Within PBEsol, Ta3W2Co (P4/mmm) is found to have an elastic constant C33 of 402.9 GPa, an elastic constant C44 of 67.52 GPa, a Poisson's ratio (Hill average) of 0.356, a longitudinal speed of sound in a polycrystal of 4.600 km/s, a transverse speed of sound in a polycrystal of 2.175 km/s and an elastic Debye temperature of 291.0 K.
Within PBEsol, Ta₂HfN (P4/nmm) is found to have an elastic constant C33 of 360.5 GPa, an elastic constant C44 of 86.97 GPa, a Poisson's ratio (Hill average) of 0.340, a longitudinal speed of sound in a polycrystal of 4.657 km/s, a transverse speed of sound in a polycrystal of 2.294 km/s and an elastic Debye temperature of 312.1 K.
Within PBE0, HgGeF₆ (R3̄) is found to have an elastic constant C33 of 45.40 GPa, an elastic constant C44 of 20.73 GPa, a Poisson's ratio (Hill average) of 0.203, a longitudinal speed of sound in a polycrystal of 2.463 km/s, a transverse speed of sound in a polycrystal of 1.504 km/s and an elastic Debye temperature of 202.2 K.
Within PBEsol, CuIrCaSi₂ (I4̄m2) is found to have an elastic constant C33 of 210.7 GPa, an elastic constant C44 of 71.52 GPa, a Drude plasma energy (mean over directions) of 4.997 eV, a Drude plasma energy (in the basal plane) of 5.139 eV, a Drude plasma energy (along c) of 4.702 eV and a resistivity times mean free path, ρλ (mean over directions) of 12.67 10⁻¹⁶ Ω m².
InAuBaGe₂ (I4mm) was studied in PBEsol, where its elastic constant C33 equals 95.19 GPa, its elastic constant C44 equals 34.79 GPa, its Drude plasma energy (mean over directions) equals 5.291 eV, its Drude plasma energy (in the basal plane) equals 5.826 eV, its Drude plasma energy (along c) equals 4.013 eV and its resistivity times mean free path, ρλ (mean over directions) equals 16.34 10⁻¹⁶ Ω m².
Within HSE06+D3(BJ), MgThBr6 (P-31m) is found to have an elastic constant C33 of 67.74 GPa, an elastic constant C44 of 1.82 GPa, a highest zone-centre vibration of the computed cell of 307.6 cm⁻¹ and a Poisson's ratio (Hill average) of 0.302.
Within HSE06, BaCu2Si2N (I4/mmm) is found to have an elastic constant C33 of 228.2 GPa, an elastic constant C44 of 50.50 GPa, a Poisson's ratio (Hill average) of 0.265, a longitudinal speed of sound in a polycrystal of 5.391 km/s, a transverse speed of sound in a polycrystal of 3.048 km/s and an elastic Debye temperature of 394.5 K.
Cd₅Rb (P6/mmm) was studied in PBEsol, where its elastic constant C33 equals 82.82 GPa, its elastic constant C44 equals 15.46 GPa, its Drude plasma energy (mean over directions) equals 5.459 eV, its Drude plasma energy (in the basal plane) equals 4.229 eV, its Drude plasma energy (along c) equals 7.323 eV and its resistivity times mean free path, ρλ (mean over directions) equals 15.23 10⁻¹⁶ Ω m².
ScYSb (P4/nmm) was studied in HSE06, where its elastic constant C33 equals 163.8 GPa, its elastic constant C44 equals 43.24 GPa, its Poisson's ratio (Hill average) equals 0.237, its longitudinal speed of sound in a polycrystal equals 5.002 km/s, its transverse speed of sound in a polycrystal equals 2.938 km/s and its elastic Debye temperature equals 329.6 K.
Sn₃S₄Te₂ (P3̄m1) was studied in r²SCAN+rVV10, where its elastic constant C33 equals 28.33 GPa, its elastic constant C44 equals 7.72 GPa and its Poisson's ratio (Hill average) equals 0.305.
Within PBEsol, Ga₄PtIr₃ (P4/mmm) is found to have an elastic constant C33 of 274.8 GPa, an elastic constant C44 of 42.26 GPa, a Poisson's ratio (Hill average) of 0.380, a longitudinal speed of sound in a polycrystal of 4.446 km/s, a transverse speed of sound in a polycrystal of 1.958 km/s and an elastic Debye temperature of 272.9 K.
Within PBEsol, RhRuCaP₂ (I4̄m2) is found to have an elastic constant C33 of 175.3 GPa, an elastic constant C44 of 79.46 GPa, a Drude plasma energy (mean over directions) of 3.851 eV, a Drude plasma energy (in the basal plane) of 3.542 eV, a Drude plasma energy (along c) of 4.404 eV and a resistivity times mean free path, ρλ (mean over directions) of 17.00 10⁻¹⁶ Ω m².
Within PBEsol, lithium thiogallate (I4̄2d) is found to have an elastic constant C33 of 64.49 GPa, an elastic constant C44 of 33.81 GPa, a highest zone-centre vibration of the computed cell of 380.5 cm⁻¹, a Poisson's ratio (Hill average) of 0.301, a longitudinal speed of sound in a polycrystal of 5.055 km/s and a transverse speed of sound in a polycrystal of 2.699 km/s.
Ir₃Se₈ (R3̄) was studied in PBEsol, where its elastic constant C33 equals 152.9 GPa, its elastic constant C44 equals 81.34 GPa, its Poisson's ratio (Hill average) equals 0.222, its longitudinal speed of sound in a polycrystal equals 4.335 km/s, its transverse speed of sound in a polycrystal equals 2.591 km/s and its elastic Debye temperature equals 318.8 K.
Within HSE06, AlAg₂Pd₂ (I4/mmm) is found to have an elastic constant C33 of 147.1 GPa, an elastic constant C44 of 58.51 GPa, a Poisson's ratio (Hill average) of 0.334, a longitudinal speed of sound in a polycrystal of 4.315 km/s, a transverse speed of sound in a polycrystal of 2.152 km/s and an elastic Debye temperature of 287.1 K.
Al₃IrTi (P3m1) was studied in PBEsol, where its elastic constant C33 equals 262.0 GPa, its elastic constant C44 equals 56.15 GPa, its Drude plasma energy (mean over directions) equals 3.392 eV, its Drude plasma energy (in the basal plane) equals 2.850 eV, its Drude plasma energy (along c) equals 4.274 eV and its resistivity times mean free path, ρλ (mean over directions) equals 16.37 10⁻¹⁶ Ω m².
Within HSE06, HfSc2B6 (P6/mmm) is found to have an elastic constant C33 of 432.1 GPa, an elastic constant C44 of 230.8 GPa, a Poisson's ratio (Hill average) of 0.111, a longitudinal speed of sound in a polycrystal of 9.243 km/s, a transverse speed of sound in a polycrystal of 6.114 km/s and an elastic Debye temperature of 927.3 K.
BiCdCa (I4/mmm) was studied in PBEsol, where its elastic constant C33 equals 79.31 GPa, its elastic constant C44 equals 6.09 GPa and its Poisson's ratio (Hill average) equals 0.340.
Within r2SCAN, MnFe2Co (I4/mmm) (remark: doubtful: it relaxed to a cell whose proportions differ from the given one's by over 8%) is found to have an elastic constant C33 of 254.2 GPa, an elastic constant C44 of 72.88 GPa and a largest spin moment on one atom of 3.466 μB.
Within PBEsol, CdAt₂ (I4̄2d) is found to have an elastic constant C33 of 14.60 GPa, an elastic constant C44 of 8.00 GPa, a highest zone-centre vibration of the computed cell of 130.7 cm⁻¹, a Poisson's ratio (Hill average) of 0.272, a longitudinal speed of sound in a polycrystal of 1.532 km/s and a transverse speed of sound in a polycrystal of 0.857 km/s.
SrLiAs (P6̄m2) was studied in LDA, where its elastic constant C33 equals 97.35 GPa, its elastic constant C44 equals 21.03 GPa, its Poisson's ratio (Hill average) equals 0.220, its longitudinal speed of sound in a polycrystal equals 4.578 km/s, its transverse speed of sound in a polycrystal equals 2.744 km/s and its elastic Debye temperature equals 319.3 K.
Within r2SCAN, ordered InP₀.₅As₀.₂₅Sb₀.₂₅ (P4̄m2) is found to have an elastic constant C33 of 83.89 GPa, an elastic constant C44 of 37.03 GPa, a Poisson's ratio (Hill average) of 0.287, a Vickers hardness (empirical estimate) of 4.392 GPa, a longitudinal speed of sound in a polycrystal of 4.320 km/s and a transverse speed of sound in a polycrystal of 2.363 km/s.
Within HSE06, Ir₃Ti₂Mg (P4/mmm) is found to have an elastic constant C33 of 248.0 GPa, an elastic constant C44 of 97.79 GPa, a Poisson's ratio (Hill average) of 0.261, a longitudinal speed of sound in a polycrystal of 4.957 km/s, a transverse speed of sound in a polycrystal of 2.819 km/s and an elastic Debye temperature of 379.0 K.
YAuCuSi2 (I-4m2) was studied in PBEsol, where its elastic constant C33 equals 235.5 GPa, its elastic constant C44 equals 83.82 GPa, its Drude plasma energy (mean over directions) equals 4.532 eV, its Drude plasma energy (in the basal plane) equals 4.717 eV, its Drude plasma energy (along c) equals 4.139 eV and its resistivity times mean free path, ρλ (mean over directions) equals 19.73 10⁻¹⁶ Ω m².
Within PBEsol, La5In (P4/mmm) is found to have an elastic constant C33 of 38.45 GPa, an elastic constant C44 of 29.61 GPa, a Poisson's ratio (Hill average) of 0.279, a longitudinal speed of sound in a polycrystal of 2.704 km/s, a transverse speed of sound in a polycrystal of 1.498 km/s and an elastic Debye temperature of 155.7 K.
YSc2Ni3 (P4/mmm) was studied in PBEsol, where its elastic constant C33 equals 177.7 GPa, its elastic constant C44 equals 40.28 GPa, its Drude plasma energy (mean over directions) equals 5.686 eV, its Drude plasma energy (in the basal plane) equals 5.813 eV, its Drude plasma energy (along c) equals 5.421 eV and its resistivity times mean free path, ρλ (mean over directions) equals 8.095 10⁻¹⁶ Ω m².
Within HSE06, Cr2Mn3Al (P4/mmm) is found to have an elastic constant C33 of 479.1 GPa, an elastic constant C44 of 164.4 GPa, a Poisson's ratio (Hill average) of 0.222, a longitudinal speed of sound in a polycrystal of 8.211 km/s, a transverse speed of sound in a polycrystal of 4.907 km/s and an elastic Debye temperature of 725.8 K.
Within PBEsol, Zr₂LaBaO₆ (P4/mmm) is found to have an elastic constant C33 of 332.1 GPa, an elastic constant C44 of 31.70 GPa, a Poisson's ratio (Hill average) of 0.356, a longitudinal speed of sound in a polycrystal of 6.086 km/s, a transverse speed of sound in a polycrystal of 2.880 km/s and an elastic Debye temperature of 397.4 K.
Pd₃NbMg₂ (P4/mmm) was studied in N12, where its elastic constant C33 equals 154.1 GPa, its elastic constant C44 equals 76.57 GPa, its Poisson's ratio (Hill average) equals 0.301, its longitudinal speed of sound in a polycrystal equals 4.958 km/s, its transverse speed of sound in a polycrystal equals 2.643 km/s and its elastic Debye temperature equals 351.5 K.
Within PBEsol, LuBaO₆Cl (P312) is found to have an elastic constant C33 of 98.01 GPa, an elastic constant C44 of 30.70 GPa, a Poisson's ratio (Hill average) of 0.332, a longitudinal speed of sound in a polycrystal of 4.868 km/s, a transverse speed of sound in a polycrystal of 2.444 km/s and an elastic Debye temperature of 334.6 K.
Within PBEsol, SnPd₂Au₂Sb (I4mm) is found to have an elastic constant C33 of 223.2 GPa, an elastic constant C44 of 18.21 GPa, a Poisson's ratio (Hill average) of 0.402, a longitudinal speed of sound in a polycrystal of 3.584 km/s, a transverse speed of sound in a polycrystal of 1.449 km/s and an elastic Debye temperature of 183.9 K.
Hf₂ScN₃ (P3̄m1) was studied in HSE06, where its elastic constant C33 equals 486.2 GPa, its elastic constant C44 equals 192.3 GPa, its Poisson's ratio (Hill average) equals 0.214, its longitudinal speed of sound in a polycrystal equals 6.857 km/s, its transverse speed of sound in a polycrystal equals 4.135 km/s and its elastic Debye temperature equals 603.9 K.